Calculated properties

With r²SCAN on HSE06 geometries, we obtain for the Na_Al defect in wurtzite AlN (charge +2, spin 1, about C3v symmetry, nucleus: N with 3 Al at 1.91 Å and 1 Na at 2.28 Å, 3.58 Å from the atom with the most spin) (remark: the ground state is unsure; may be spin-contaminated) a C_Q(¹⁴N) of 5.32 MHz and an integrated spin magnetization in the atom's Voronoi volume of -0.677 electrons.
Calculations on a Ge_Ga-N_i pair in wurtzite GaN (space group P6_3mc) (charge +1, spin 1/2, about C1 symmetry, nucleus: N with 4 Ga at 1.93 to 1.96 Å, 2.82 Å from the atom with the most spin) with r²SCAN on HSE06 geometries yield a C_Q(¹⁴N) of 0.45 MHz and an integrated spin magnetization in the atom's Voronoi volume of 0.041 electrons.
Calculations on O on N's site next to O on N's site in h-BN (space group P63/mmc) (at the measured lattice, charge +1, spin 1/2, about Cs symmetry, nucleus: N with 3 B at 1.45 Å, 3.88 Å from the atom with the most spin, mean of 2 alike) with r²SCAN on HSE06 geometries yield a C_Q(¹⁴N) of -0.06 MHz and an integrated spin magnetization in the atom's Voronoi volume of 0.003 electrons.